Task: estimate the optB88-vdW//rev-vdW-DF2 result for PtF* on Si-terminated PtSi(011) (setting with b < a < c) (remark: the same calculation in rev-vdW-DF2 missed its lab check; some starts fell apart, so it may be short-lived).
Answer: ΔEf (vs. Pt(s), HF(g), H2(g)) 0.24 eV

Task: estimate the r2SCAN result for a substitutional nitrogen impurity (N_O) in amorphous In-Ga-Zn-O of composition In:Ga:Zn = 2:2:1 (site: O, original coordination: 2 Ga (1.82, 1.86 Å) + 1 Zn (1.95 Å), Fermi level: CBM, reference states: ½N2 and ½O2) (remark: a learned potential made the glass; not checked against measurements, and a related check on crystals missed; a single hole may be bound too weakly; one site in one model).
Answer: energy of formation for charge state 0 4.36 eV

Task: estimate the r²SCAN+rVV10//rev-vdW-DF2 result for the WO2(CH3)Cl adsorbate on W(110) (remark: the same calculation in rev-vdW-DF2 missed its lab check; some starts fell apart, so it may be short-lived).
Answer: reaction energy of formation from solid tungsten and the gases CH4, HCl, H2O and H2 -3.56 eV

Task: estimate the r2SCAN result for interstitial hydrogen near the Si3N4/Si(001) heterointerface (0.3 Å into the Si from interface 2, bonded to 1 N at charge +1, bonded to 1 N at charge -1, Fermi level at the VBM of Si, against H2 molecules) (remark: one site in one model; not checked against measurements).
Answer: formation energy for a defect charge of +1 -0.06 eV

Task: estimate the DD-PBE0 result for O interstitial in 4:2:3 (In:Ga:Zn) amorphous In-Ga-Zn oxide (Fermi energy at the conduction band edge, ½O2 reference, site relaxing to an O–O peroxide dimer in the 0 charge state, with Ga at 1.92 Å and Zn at 2.08 Å on one end, two Zn at 1.94 and 1.99 Å on the other) (remark: a learned potential made the glass; not checked against measurements, and a related check on crystals missed; one site in one model).
Answer: energy of formation for charge state 0 1.08 eV and energy of formation for charge state -2 -1.27 eV

Q: What does r2SCAN give for H interstitial in an amorphous In-Zn mixed oxide (In:Zn = 1:3 by moles of metal) (mean over sites, Fermi level at the conduction band minimum, against ½H2) (remark: a learned potential made the glass; not checked against measurements; some of its traps are shallow in r2SCAN, and may ionise in a larger cell)?
A: The energy of formation for charge state -1 is 1.28 eV and the formation energy E_f of the -1 charge state (-1 state restricted to the hydride) is 1.49 eV.

Q: What does RPBE//rev-vdW-DF2 give for SiI2N(C(CH3)(NCH3))(CH3)/Si-terminated CoSi2(111) (remark: the same calculation in rev-vdW-DF2 missed its lab check)?
A: The E_f vs. CH4(g), NH3(g), SiH4(g), HI(g) and H2(g) is 3.44 eV.

Task: estimate the HISS result for one N atom replacing one O atom in amorphous Ga-Zn oxide (Ga:Zn atomic ratio 1:1) (O site originally coordinated by Ga (1.89 Å) and three Zn (1.94, 1.97, 2.05 Å), EF at the CBM, referenced to ½N2 and ½O2) (remark: a learned potential made the glass; not checked against measurements, and a related check on crystals missed; one site in one model).
Answer: energy of formation for charge state +1 6.87 eV and energy of formation for charge state -1 2.92 eV

Q: What does rev-vdW-DF2 give for surface-bound Ru(c-C(CHCH3)CHCHCHCH) on Ru (10-11) (remark: this method missed its lab check)?
A: The ΔEf (vs. Ru(s), CH4(g), H2(g)) is 5.40 eV.

Q: What does RPBE//rev-vdW-DF2 give for adsorbed TiBr2 on Si-terminated C54-TiSi2(111) (remark: the same calculation in rev-vdW-DF2 missed its lab check)?
A: The ΔEf (vs. Ti(s), HBr(g), H2(g)) is -3.08 eV.

Task: estimate the RPBE//rev-vdW-DF2 result for the CHCHCHC adsorbate on Cu(111) (remark: the same calculation in rev-vdW-DF2 missed its lab check).
Answer: energy of formation from CH4(g) and H2(g) 7.59 eV

Q: What does HISS give for an interstitial N2 molecule in a-InGaZnO of composition In:Ga:Zn = 1:2:1 (site: beside a void, form at q = 0: N2 molecule, metal bonds: Zn at 2.36 Å on the first N, none on the second N, EC − EF = 0 eV, reference: N2(g)) (remark: a learned potential made the glass; not checked against measurements; without dispersion; one site in one model; includes a lasting rearrangement of the glass)?
A: The energy of formation for charge state 0 is 1.13 eV.

Task: estimate the optB88-vdW//rev-vdW-DF2 result for CH3CHOH adsorbed on Ni(111) (remark: the same calculation in rev-vdW-DF2 missed its lab check).
Answer: formation energy (gas-phase references: CH4, H2O, H2) 1.56 eV

Task: estimate the RPBE//rev-vdW-DF2 result for SiCl adsorbed on Co/Si-terminated CoSi(100) (remark: the same calculation in rev-vdW-DF2 missed its lab check).
Answer: formation energy (gas-phase references: SiH4, HCl, H2) -0.83 eV

Task: estimate the RPBE//rev-vdW-DF2 result for Al(CH3)Cl adsorbed on Mo(321) (remark: the same calculation in rev-vdW-DF2 missed its lab check; some starts fell apart, so it may be short-lived).
Answer: formation energy ΔEf with respect to solid aluminum and gaseous CH4, HCl and H2 -1.85 eV

Task: estimate the HSE06 (relaxed in HSE06) result for one added water molecule (whole or as two hydroxyls) in amorphous Ga-Zn oxide (Ga:Zn = 1:5) (at a site beside a void where it rests at charge 0 as two hydroxyls, with O bonded to Ga at 1.89 Å, Zn at 1.98 Å, and O bonded to Zn at 1.95 Å, Zn at 2.02 Å, Zn at 2.11 Å, Fermi level at the conduction band minimum, against water vapour) (remark: a learned potential made the glass; not checked against measurements, and a related check on crystals missed; without dispersion; one site in one model).
Answer: energy of formation for charge state 0 -1.73 eV